Formula, Space group, Theory, Result
FeIr4, I4/m, DFT (r2SCAN), "sizes of spin moments (with spin-orbit coupling, Fe) 3.17 μB"
KHgCrCl6, "P-31c, #163", r2SCAN+U+rVV10, "sizes of spin moments (with spin-orbit coupling, Cr) 2.74 μB"